We ran harmonic transition-state theory on RPBE//rev-vdW-DF2 on the reaction of adsorbed MoCl4 with adsorbed BH2 to form adsorbed MoCl3 and BH2Cl on Mo(110) (remark: only an estimate, as no saddle converged) and found that its log10 of the forward rate constant in s⁻¹ (200 °C, per site at unit coverages) is 0.8, its log10 of the forward rate constant in s⁻¹ (300 °C, per site at unit coverages) is 3.0, its log10 of the forward rate constant in s⁻¹ (400 °C, per site at unit coverages) is 4.5 and its log10 of the backward rate constant in s⁻¹ (300 °C, per site at unit coverages) is 11.2.
We ran harmonic transition-state theory on optB88-vdW//rev-vdW-DF2 on the surface step Ru(CH2CHCHCH2)(CO)3* + O* → Ru(CO)3* + CH2CHCHCH2O* on the (0001) face of ruthenium (remark: the same calculation in rev-vdW-DF2 missed its lab check on barriers; the saddle is only one stage's, and another may be higher; a much lower path may exist; DFT didn't follow the whole path) and found that its log10 of the forward rate constant in s⁻¹ (200 °C, per site at unit coverages) is -14.3, its log10 of the forward rate constant in s⁻¹ (300 °C, per site at unit coverages) is -9.3, its log10 of the forward rate constant in s⁻¹ (400 °C, per site at unit coverages) is -5.8 and its log10 of the backward rate constant in s⁻¹ (300 °C, per site at unit coverages) is -1.5.